Fe7Co (space group Fm-3m)
functional: MEAM (force field)
mixing energy relative to Fe and Co in the Fm-3m structure: -50.14 meV/atom
Poisson's ratio from the Hill-averaged bulk and shear moduli: 0.371